DFT results

Formula  Case  Method  Remark  Result
CHCHCCH adsorbed on Mo(110)  -  rev-vdW-DF2  -  q_Bader(ads) -1.72 e; adsorbate-induced work function change, one adsorbate per 1.12 nm² -0.34 eV; top harmonic vibrational frequency of the adsorbed species 3010 1/cm
Ta(OEt)5 adsorbed on α-cristobalite SiO2(101) with 4.9 single silanols per nm²  0.61 intact molecules per nm²  r2SCAN+rVV10  -  total Bader charge summed over the adsorbate atoms, net of nuclear charge 0.08 e; E_vac(after adsorption) − E_vac(before adsorption) -0.50 eV
Al(CH3)Cl adsorbed on the Al-terminated (110) surface of γ-TiAl  -  rev-vdW-DF2  -  q_Bader(ads) -0.59 e; adsorbate-induced work function change, one adsorbate per 1.37 nm² 0.17 eV; top harmonic vibrational frequency of the adsorbed species 3001 1/cm
SiClF adsorbed on Ni/Si-terminated NiSi(111)  -  rev-vdW-DF2  some starts fell apart, so it may be short-lived  q_Bader(ads) -0.14 e; adsorbate-induced work function change, one adsorbate per 1.16 nm² 0.32 eV; top harmonic vibrational frequency of the adsorbed species 825 1/cm